According to DFT (PBEsol), VTiCN in P3m1 has a formation energy of -0.80 eV per atom.
At the DFT (PBEsol) level, ordered Hf0.25Zr0.75N in I4/mmm shows a formation energy of -1.92 eV per atom.
According to DFT-LDA, ordered Mg0.5Cd0.5Se in R3m has a formation energy of -0.89 eV per atom.
At the PET-OMAD-S (machine-learned potential) level, TaHfN2 in P-6m2 shows a formation energy of -1.61 eV per atom.
According to PET-OMat-S (machine-learned potential), ScGaN2 in P3m1 has a formation energy of -1.06 eV per atom.
At the DFT (r2SCAN) level, AlTa in P4/mmm shows a formation energy of -0.28 eV per atom. Experimentally, AlTa (phase not stated) has a formation enthalpy of -19.2 kcal/mol (298 K).
According to DFT (PBEsol), Ti3LuH8 in Pm-3m has a formation energy of -0.59 eV per atom.
According to DFT (PBE), ordered Sc0.5In0.5N in P4/mmm has a formation energy of -0.72 eV per atom.
According to DFT (r2SCAN), Zn2MgTe3 in I-4m2 (remark: doubtful: it includes the strain energy of another functional's geometry) has a formation energy of -0.71 eV per atom.
According to DFT (PBEsol), Ni3CdN in Pm-3m has a formation energy of -0.15 eV per atom.
At the DFT (PBEsol) level, α-Pt2Si shows a formation energy of -0.75 eV per atom. Experimentally, it has a formation enthalpy of -213.4 kJ/mol, or -0.73719 eV/atom.
At the SevenNet-0 (machine-learned potential) level, AuCuAl in F-43m shows a formation energy of -0.14 eV per atom.
According to DFT (PBEsol), Al3Ru4Si in Im-3m has a formation energy of -0.69 eV per atom.
At the PET-OMat-S (machine-learned potential) level, PdAg2Au in P-6m2 shows a formation energy of -0.06 eV per atom.
According to DFT (PBEsol), Ga3N2P in P3m1 has a formation energy of -0.29 eV per atom.
At the DFT (r2SCAN) level, AlCuRu2 in I-4m2 shows a formation energy of -0.11 eV per atom.
According to DFT (r2SCAN), Co2LiGe in Fm-3m (remark: doubtful) has a formation energy of -0.12 eV per atom.
According to SevenNet-0 (machine-learned potential), Zr2HfCN2 in P-3m1 has a formation energy of -1.51 eV per atom.
According to PET-OMAD-S (machine-learned potential), ordered W0.5Mo0.5 in P4/nmm has a formation energy of 0.00 eV per atom.
At the LAK level, T2-Al2MgC2 shows a formation energy of -0.18 eV per atom.
At the DFT (PBEsol) level, AlCoRhTi in P4mm shows a formation energy of -0.75 eV per atom.
According to vdW-DF-cx, NbV2HfN4 in P-6m2 has a formation energy of -1.39 eV per atom.
At the PET-OMAD-S (machine-learned potential) level, TaW in P4/nmm shows a formation energy of -0.06 eV per atom.
At the r2SCAN+rVV10 level, SnHfS4 in I-4 (remark: doubtful: it includes the strain energy of another functional's geometry) shows a formation energy of -0.97 eV per atom.